DFT results

## InGaZnO₄ in a low-density amorphous state at 5.53 g/cm³, Zn atom (bonded to 4 O at 1.90 to 2.09 Å), quenched structure 8, no defects
r²SCAN with semicore states results
remark: such values missed their lab check; a learned potential made the glass
nuclear quadrupole coupling constant C_Q of ⁶⁷Zn: 37.1 MHz